| Compound | Space group | Theory | Remark | Result |
|---|---|---|---|---|
| W4O10(PO4) | P212121 | r²SCAN+U | - | mean Bader basin volume (W) 8.8 Å³; mean Bader basin volume (P) 2.8 Å³; mean Bader basin volume (O) 15.1 Å³ |
| LuPu2O4 | Fd-3m | r²SCAN+U | - | states at the Fermi level 0.054 per eV per atom |
| Nb14VMo | P4/mmm | r2SCAN meta-GGA | - | nearest neighbours (Nb–Mo) 2.82 Å; nearest neighbours (Nb–Nb) 2.82 Å; nearest neighbours (Nb–V) 2.83 Å |
| Hg2InCl | Cmcm | r²SCAN+rVV10 | - | field gradient Vzz (In) -7.48 ×10²¹ V/m²; field gradient's asymmetry (In) 0.06; quadrupole coupling size (In) 140 MHz; highest NQR line (In) 23.3 MHz; field gradient Vzz (Cl) -0.69 ×10²¹ V/m²; field gradient's asymmetry (Cl) 0.95 |
| Cs2LiInAs2 | Ibam | r²SCAN+rVV10 | - | energy above hull 8 meV/atom; cohesive energy 2.71 eV/atom; density 4.85 g/cm³ |
| Ni3Ir2B2 | C2/m | r2SCAN meta-GGA | - | interband ε2 (0.5 eV) 80; interband ε2 (0.75 eV) 73; interband ε2 (1 eV) 53; interband ε2 (1.25 eV) 38; interband ε2 (1.5 eV) 28; interband ε2 (2 eV) 18 |
| AgSbO3 | C2/m | r2SCAN meta-GGA | - | gap slope with pressure -35.7 meV/GPa; calculated gap slope with log volume 3.19 eV; calculated least direct gap slope with log volume 3.25 eV; hydrostatic bulk modulus 89.4 GPa |
| Cu2RhTeO6 | P-1 | r²SCAN+U | - | nearest neighbours (Te–O) 1.87 Å; nearest neighbours (Cu–O) 1.88 Å; nearest neighbours (Rh–O) 1.98 Å |
| Bi2SiO5 | C2/c | r2SCAN meta-GGA | - | electrons per atom (filled shells, Bi 6s) 1.8; band centre from the valence band top (filled shells, Bi 6s) -7.98 eV; electrons per atom (filled shells, Bi 6p) 1.2; band centre from the valence band top (filled shells, Bi 6p) -3.87 eV; electrons per atom (filled shells, Si 3p) 0.9; band centre from the valence band top (filled shells, Si 3p) -4.23 eV |
| C13H16N4O7 | P-1 | r²SCAN+rVV10 | - | mean Bader basin volume (C) 8.0 Å³; mean Bader basin volume (H) 4.7 Å³; mean Bader basin volume (O) 16.4 Å³; mean Bader basin volume (N) 14.4 Å³ |
| Na4CaP6O18 | C2/c | r²SCAN + spin-orbit coupling | - | valence spin splitting 0.00 meV; valence spin splitting coefficient α 0.00 eV Å; conduction spin splitting 0.00 meV; conduction spin splitting coefficient α 0.00 eV Å |
| Ce(TeO3)2 | P21/c | r2SCAN meta-GGA | - | field gradient Vzz (Ce) 12.0 ×10²¹ V/m²; field gradient's asymmetry (Ce) 0.19 |
| olivine-type LiCoPO4 | - | r²SCAN+U | - | mean Bader basin volume (Li) 3.1 Å³; mean Bader basin volume (Co) 9.6 Å³; mean Bader basin volume (P) 2.8 Å³; mean Bader basin volume (O) 13.9 Å³ |
| BaSrFeO4 | Cmcm | r²SCAN+U | metallic, and in good metals electrons carry most of the heat | bulk over shear modulus 1.93; longitudinal sound speed 5.70 km/s; transverse sound speed 3.16 km/s; mean sound speed 3.52 km/s; Debye temperature 433 K; minimum lattice thermal conductivity 1.1 W/(m K) |
| CuGaCl4 | P-42c | r2SCAN meta-GGA | - | field gradient Vzz (Cu) -0.61 ×10²¹ V/m²; field gradient's asymmetry (Cu) 0.00; quadrupole coupling size (Cu) 3.24 MHz; highest NQR line (Cu) 1.62 MHz; field gradient Vzz (Ga) -0.30 ×10²¹ V/m²; field gradient's asymmetry (Ga) 0.79 |
| La2NiAu | Pmn21 | r2SCAN meta-GGA | - | field gradient Vzz (Ni) 3.26 ×10²¹ V/m²; field gradient's asymmetry (Ni) 0.87; quadrupole coupling size (Ni) 12.8 MHz; highest NQR line (Ni) 7.14 MHz |